Simulation summary

1. tetragonal CaLaIn2 (space group #139): isotropic Eliashberg theory in PBEsol superconducting Tc within the isotropic approximation to Eliashberg theory 0.0 K